Calculated properties

optB88-vdW//rev-vdW-DF2 run on the reaction Ti(CH3)Cl3* → Ti(CH2)Cl3* + H* on Si-terminated C54-TiSi2(111) precovered with 5.9 I per nm², 1.36 nm² cell (remark: the same calculation in rev-vdW-DF2 missed its lab check on clean surfaces' barriers; the layer has a lower arrangement that the search missed; the surface itself rearranges) finished: Ea,app (from the gas-phase reactant) = 1.31 eV
HSE run on C on Ga's site with added H near the interface of Al2O3 on GaN(0001), in the GaN, 1.3 Å away from interface 1 with Al2O3, gallium face (0001) (remark: one site in one model; this method missed its lab check) finished: isotropic C-13 hyperfine coupling of the atom with the most spin at charge state -1 = 108.7 MHz
rev-vdW-DF2 run on the reaction Ti(CH3)2Cp2* + H* → Ti(CH3)Cp2* + CH4* on Si/Ti-terminated Ti5Si3(0001) (remark: the program warned about an electronic state) finished: Ti–C distance in the transition state, breaking bond = 3.06 angstrom, transition-state C–H distance for the bond being formed = 1.34 angstrom, TS imaginary mode frequency with a frozen slab (absolute value) = 553 cm^-1, zero-point vibrational energy correction to the forward reaction barrier = 0.02 eV
r²SCAN run on α-gallium mononitride, complex of a nitrogen monovacancy and a scandium atom occupying a gallium lattice site, global-minimum configuration found for each charge state (remark: not checked against measurements) finished: relaxation volume of the defect with charge 0 = 2.3 Å3, slope of the defect formation energy versus biaxial strain in the (001) plane (tensile positive) for charge state 0 = -80 meV/%, dE_f/dε for uniaxial stress ∥ [100] (ε > 0 in tension, q = 0, min. over orientations) = -50 meV/%, maximum ∂E_form/∂ε over orientations, uniaxial tension along [100] with lateral relaxation, charge state 0 = -14 meV/%
HSE06 on r2SCAN+rVV10 geometries run on antipolar Pbca Hf0.5Zr0.5O2 (100) slab in vacuum (6 cation layers), 2 HCl adsorbed on each side of the slab per 27 Å² cell, Hf and Zr on alternating planes, indexed to a 10.0 × 5.2 × 5.1 Å bulk cell (remark: not checked against measurements; sensitive to the arrangement of H; the k-mesh can miss a band edge) finished: average ionization potential of the two surfaces = 8.64 eV, electron affinity averaged over both surfaces = 3.94 eV, calculated E_gap (counting any surface states) = 4.70 eV
ωB97M(2) with measured sublimation enthalpies run on the reaction WOCl4(g) + 2 H2(g) → W(s) + 1/2 O2(g) + 4 HCl(g) (remark: the same calculation in ωB97M-V missed its lab check) finished: ΔH(298 K) of reaction = 3.44 eV
harmonic transition-state theory on r2SCAN+rVV10//rev-vdW-DF2 run on CoCl2(ad) → CoCl(ad) + Cl(ad) on Al/Co-terminated CoAl(110) precovered with 17.6 × 10¹⁴ Co atoms/cm², surface cell area 0.91 nm² (remark: the same calculation in rev-vdW-DF2 missed its lab check on clean surfaces' barriers; the energy of spin polarization is rev-vdW-DF2's; it may split as it lands; the barrier may be too high, as the path starts above the reactants' lowest state; the slab's lower magnetic state isn't used; may be off by tenths of an eV, from the treatment of spin) finished: lg(k_fwd/s⁻¹) at 200 °C = 10.3, lg(k_fwd/s⁻¹) at 300 °C = 10.7, lg(k_fwd/s⁻¹) at 400 °C = 11.0
LC-ωPBE-D3(BJ)/SMD//B3LYP-D4 run on process HF + SiF3(OAl(OH)2(H2O)) → SiF4 + Al(OH)3(H2O) in the aqueous phase, non-ionized species at 1 mol·L⁻¹ in pure water, solvent not modeled explicitly (remark: checked against only a few measurements; the continuum hydrates HF too weakly) finished: ΔrG(25 °C) = 19.8 kJ/mol